With DFT (r2SCAN), we obtain for interstitial H in amorphous Ga-Sn-Zn oxide (Ga:Sn:Zn = 1:2:4) (12 sampled sites that can trap electrons, Fermi level at the conduction band minimum) (remark: a learned potential made the glass; not checked against measurements) a fraction of sites for which q = +1 is the stable charge state of 100 %. Calculations on a substitutional H on an O site in amorphous indium hafnium oxide (In/Hf = 5/1) (7 sampled sites that can trap electrons, Fermi level at the conduction band minimum) with HSE06 (relaxed in HSE06) (remark: a learned potential made the glass; not checked against measurements) yield a fraction of sites for which q = +1 is the stable charge state of 100 %. With HISS, we obtain for interstitial H in amorphous In-Mg-Zn-O with an In:Mg:Zn atomic ratio of 3:1:2 (12 sampled sites that can trap electrons, Fermi level at the conduction band minimum) (remark: a learned potential made the glass; not checked against measurements) a fraction of sites for which q = +1 is the stable charge state of 100 %. With DFT (r2SCAN), we obtain for interstitial H in amorphous In-La oxide (In:La = 5:1) (12 sampled sites that can trap electrons, Fermi level at the conduction band minimum) (remark: a learned potential made the glass; not checked against measurements) a fraction of sites for which q = +1 is the stable charge state of 100 %.